bare NiSi(010), in the setting Pnma, whose b is the shortest axis, surface Ni atom (bonded to H and 4 Si, and to Si of the adsorbate; 0.1 Å above the adsorbate-free surface's top heavy atom) beside reacted SiH3Cl (split into SiH3 (on Ni and Si) and Cl (on Si)), coverage 0.89 per nm² / PBEsol ΔSCF on r²SCAN+rVV10 geometries (remark: its lab check passed, but had no case like this; the thin slab distorts; the surface is metastable, as it has a lower form; other products may be lower) / Ni 2p3/2 CLS relative to the substrate component -0.43 eV